Crystal & Space group & Case & Theory & Remark & Result \\
\hline
nickel monogermanide & - & (001) slab, thickness of about 9 Å, with substitution of the outermost Ge by Al & DFT (PBE) & doubtful & density of states within about 0.2 eV of the Fermi level 0.409 states/eV per atom \\
Ge2 Hf1 O8 Zr1 & I-4 & neutral O vacancy (site 1 of 2), 24-atom simulation cell & DFT (PBEsol) & - & calculated widest gap near the Fermi level 2.483 eV; calculated gap between filled and empty levels 2.483 eV \\